Simulation summary

skutterudite IrAs3 was studied in DFT-r2SCAN, where its ρ_calc equals 8.97 g/cm^3 and its atomisation energy per atom equals 4.43 eV per atom. Experimentally, it has a density of 9.12 g/cm³ (skutterudite, 298 K, X-ray density).
Within DFT-r2SCAN, half-Heusler HfCoSb is found to have a ρ_calc of 10.89 g/cm^3, a signed distance to the hull of all other phases (positive above) of -258 meV/atom and an atomisation energy per atom of 5.24 eV per atom.
ordered Hf0.5Zr0.5Cu (P1, #1) was studied in DFT-r2SCAN, where its ρ_calc equals 9.71 g/cm^3, its signed distance to the hull of all other phases (positive above) equals 21 meV/atom, its atomisation energy per atom equals 5.11 eV per atom and its density of states at the Fermi level equals 0.82 per eV per atom.
Within r2SCAN+U, Zr11VO24 (P1, #1) is found to have a ρ_calc of 5.67 g/cm^3 and a signed distance to the hull of all other phases (positive above) of 20 meV/atom.
Within r2SCAN+rVV10, Rb3Tl4Br7 (Cmmm) is found to have a ρ_calc of 6.03 g/cm^3, a signed distance to the hull of all other phases (positive above) of 2 meV/atom and an atomisation energy per atom of 2.97 eV per atom.
Within rev-vdW-DF2, ordered Cd0.5Zn0.5In2SnAs4 (P-4, #81) is found to have a ρ_calc of 5.44 g/cm^3 and a signed distance to the hull of all other phases (positive above) of 6 meV/atom.
MgCd3Sb2As6 (P1) was studied in r2SCAN+rVV10, where its ρ_calc equals 5.60 g/cm^3, its signed distance to the hull of all other phases (positive above) equals 34 meV/atom and its atomisation energy per atom equals 2.65 eV per atom.
CdZn3Mn4S8 (P-4) was studied in DFT-r2SCAN, where its ρ_calc equals 3.85 g/cm^3, its signed distance to the hull of all other phases (positive above) equals 13 meV/atom and its atomisation energy per atom equals 3.64 eV per atom.
InSiPS (P6_3mc, #186) was studied in r2SCAN+rVV10, where its ρ_calc equals 3.70 g/cm^3, its signed distance to the hull of all other phases (positive above) equals 118 meV/atom and its atomisation energy per atom equals 3.86 eV per atom.
Within r2SCAN+rVV10, Pm3S4 (I-43d, #220) (spin-paired calculation) is found to have a ρ_calc of 6.12 g/cm^3 and a density of states at the Fermi level of 0.644 per eV per atom.
In4PH4I5 (P-4) was studied in r2SCAN+rVV10, where its ρ_calc equals 4.78 g/cm^3 and its atomisation energy per atom equals 2.51 eV per atom.
Within DFT-r2SCAN, GePoO4 (I4_1/a, #88) is found to have a ρ_calc of 8.10 g/cm^3, a signed distance to the hull of all other phases (positive above) of 13 meV/atom and an atomisation energy per atom of 4.35 eV per atom.
1T-SnS2 was studied in r2SCAN+rVV10, where its ρ_calc equals 4.39 g/cm^3, its signed distance to the hull of all other phases (positive above) equals -86 meV/atom and its atomisation energy per atom equals 3.73 eV per atom. In experiments on it, the density is 4.6 g/cm³ and the cohesive energy is 3.49 eV per atom (heats of formation).
Ag2Be9S10 (P-4m2, #115) was studied in DFT-r2SCAN, where its ρ_calc equals 3.28 g/cm^3, its signed distance to the hull of all other phases (positive above) equals 55 meV/atom and its atomisation energy per atom equals 4.32 eV per atom.
CaHfZrN3 (P3m1, #156) was studied in DFT-r2SCAN, where its ρ_calc equals 7.69 g/cm^3, its signed distance to the hull of all other phases (positive above) equals 8 meV/atom, its atomisation energy per atom equals 6.61 eV per atom and its density of states at the Fermi level equals 0.17 per eV per atom.
Within DFT-r2SCAN, NaTiS2 (P63/mmc) is found to have a ρ_calc of 3.03 g/cm^3, a signed distance to the hull of all other phases (positive above) of 17 meV/atom, an atomisation energy per atom of 4.50 eV per atom and a density of states at the Fermi level of 0.27 per eV per atom.
Within DFT-r2SCAN, C16 Zr2Fe is found to have a ρ_calc of 6.94 g/cm^3, a signed distance to the hull of all other phases (positive above) of 112 meV/atom, an atomisation energy per atom of 5.34 eV per atom and a density of states at the Fermi level of 1.25 per eV per atom.
Ti4Fe3Co (Im-3m, #229) was studied in DFT-r2SCAN, where its ρ_calc equals 6.64 g/cm^3, its signed distance to the hull of all other phases (positive above) equals 9 meV/atom, its atomisation energy per atom equals 4.95 eV per atom and its density of states at the Fermi level equals 0.48 per eV per atom.
Within r2SCAN+U, Ba4SrFeOs2O12 (P4) is found to have a ρ_calc of 7.30 g/cm^3 and a signed distance to the hull of all other phases (positive above) of 31 meV/atom.
Within DFT-r2SCAN, Be2Mn2Al3Rh5Se16 (P2/m, #10) is found to have a ρ_calc of 5.87 g/cm^3 and a signed distance to the hull of all other phases (positive above) of 26 meV/atom.
BePO2N (Cc, #9) was studied in DFT-r2SCAN, where its ρ_calc equals 2.81 g/cm^3, its signed distance to the hull of all other phases (positive above) equals -25 meV/atom and its atomisation energy per atom equals 5.61 eV per atom.
Within DFT-PBEsol, Ni2Al (Fm-3m, #225) is found to have a ρ_calc of 6.11 g/cm^3, a signed distance to the hull of all other phases (positive above) of 484 meV/atom and a density of states at the Fermi level of 0.30 per eV per atom.
Within DFT-r2SCAN, Tl2SnI6 (Fm-3m) is found to have a ρ_calc of 5.72 g/cm^3, a signed distance to the hull of all other phases (positive above) of 51 meV/atom and an atomisation energy per atom of 2.18 eV per atom.
Within r2SCAN+rVV10, LiGe2Br5 (C2/m, #12) is found to have a ρ_calc of 4.13 g/cm^3, a signed distance to the hull of all other phases (positive above) of 13 meV/atom and an atomisation energy per atom of 2.97 eV per atom.
TeO2 (P2_12_12_1, #19) was studied in r2SCAN+rVV10, where its ρ_calc equals 5.83 g/cm^3, its signed distance to the hull of all other phases (positive above) equals -59 meV/atom and its atomisation energy per atom equals 3.85 eV per atom. Experimentally, TeO2 (P41212) has a cohesive energy of 3.57 eV per atom (heats of formation). Experimentally, TeO2 (paratellurite, P41212) has a density of 5.99 g/cm³ (298 K).
Within DFT-r2SCAN, Sn8O15F (Pmm2, #25) (spin-paired calculation) is found to have a ρ_calc of 6.71 g/cm^3, an atomisation energy per atom of 4.71 eV per atom and a density of states at the Fermi level of 0.043 per eV per atom.
Within DFT-r2SCAN, ScTiCu3 (I4mm, #107) is found to have a ρ_calc of 6.42 g/cm^3, a signed distance to the hull of all other phases (positive above) of 52 meV/atom, an atomisation energy per atom of 4.23 eV per atom and a density of states at the Fermi level of 0.61 per eV per atom.
Pb4Ta6O19 (I23, #197) was studied in DFT-r2SCAN, where its ρ_calc equals 8.61 g/cm^3, its signed distance to the hull of all other phases (positive above) equals 69 meV/atom and its atomisation energy per atom equals 6.48 eV per atom.
Within DFT-r2SCAN, TaReSi4 (P4/mmm) is found to have a ρ_calc of 9.73 g/cm^3, a signed distance to the hull of all other phases (positive above) of 76 meV/atom, an atomisation energy per atom of 6.00 eV per atom and a density of states at the Fermi level of 0.22 per eV per atom.
ZrWO4 (R-3m) was studied in r2SCAN+U, where its ρ_calc equals 8.88 g/cm^3 and its signed distance to the hull of all other phases (positive above) equals 53 meV/atom.
LiCu5AgBe3 (P4mm, #99) was studied in DFT-r2SCAN, where its ρ_calc equals 6.83 g/cm^3, its signed distance to the hull of all other phases (positive above) equals 47 meV/atom, its atomisation energy per atom equals 3.59 eV per atom and its density of states at the Fermi level equals 0.26 per eV per atom.
Within DFT-r2SCAN, AgCuGeSe3 (Cc, #9) is found to have a ρ_calc of 5.66 g/cm^3, a signed distance to the hull of all other phases (positive above) of 20 meV/atom and an atomisation energy per atom of 3.30 eV per atom.